Computed values

W(CH3)6 adsorbed on Si-terminated tetragonal WSi2(112) by r²SCAN+rVV10//rev-vdW-DF2 (remark: the same calculation in rev-vdW-DF2 missed its lab check) → adsorption energy, with more negative values meaning stronger binding -0.60 eV, formation energy relative to W(s), CH4(g) and H2(g) 6.89 eV
H2S at the clean hexagonal La2O3(0001) surface, coverage 0.83 × 10¹⁴ cm⁻², molecular state by HSE06-D3//r²SCAN+rVV10 (remark: not checked against measurements; at best metastable, as a reacted form is lower in r2SCAN+rVV10) → E_ad (negative values indicate attraction to the surface) -0.54 eV
RuCpEt(CO)2 adsorbed on amorphous HfO2 with 6.7 OH per nm², coverage 0.84 × 10¹⁴ cm⁻², molecular state by rev-vdW-DF2//r²SCAN+rVV10 (remark: not checked against measurements; one small patch, and a learned potential made the glass) → E_ad (negative values indicate attraction to the surface) -0.92 eV
Nb(NMe2)5 adsorbed on α-cristobalite SiO2(101) with 4.9 single silanols per nm², coverage 0.61 × 10¹⁴ cm⁻², molecular state by HSE06-D3//r²SCAN+rVV10 (remark: the same calculation in r2SCAN+rVV10 missed its lab check) → E_ad (negative values indicate attraction to the surface) -0.96 eV
Co(EtCp)2 adsorbed on bare Cu(111), coverage 0.67 × 10¹⁴ cm⁻², molecular state by r²SCAN+rVV10 (remark: this method missed its lab check) → E_ad (negative values indicate attraction to the surface) -1.66 eV
TiCl4 on the As-dimer-terminated GaAs(100)-(2×2) surface with one H on each dimer, coverage 0.78 × 10¹⁴ cm⁻², molecular state by HSE06-D3//r²SCAN+rVV10 (remark: not checked against measurements) → E_ad (negative values indicate attraction to the surface) -1.08 eV
BuSH adsorbed on bare Si(100), with buckled dimers (p(2×2)), coverage 0.85 × 10¹⁴ cm⁻², molecular state by RPBE-D3//r²SCAN+rVV10 (remark: the same calculation in r2SCAN+rVV10 missed its lab check) → E_ad (negative values indicate attraction to the surface) -1.29 eV
TiCp(NMe2)3 adsorbed on hydroxylated α-Al2O3(0001), with 15.3 bridging OH per nm², coverage 0.73 per nm², intact by r²SCAN+rVV10 (remark: not checked against measurements) → E_ad (negative values indicate attraction to the surface) -1.03 eV